rhombohedral ordered ZnSe0.2S0.8(11-23) slab (space group R3m); r2SCAN+rVV10; E_surf: 0.8 J/m²
orthorhombic InLa2Te(111) slab (space group Cmcm); r2SCAN+rVV10; E_surf: 0.8 J/m²
hexagonal Al2C2HfNb3(20-21) slab (space group P6_3/mmc); r2SCAN; E_surf: 2.3 J/m²
tetragonal B2Ti2W(301) slab (space group P4/mbm); r2SCAN; E_surf: 3.3 J/m²
rhombohedral Pd3S2(10-11) slab (space group R32); RPBE; E_surf: 0.3 J/m²
half-Heusler BiCoHf(331) slab, treated as non-magnetic; r2SCAN (remark: may be polar); E_surf: 1.8 J/m²
Nb3W2B6 (space group Cmmm), (131) surface; r2SCAN; E_surf: 2.6 J/m²
β-copper tetraborate(310) slab; r2SCAN+U+rVV10; E_surf: 1.0 J/m²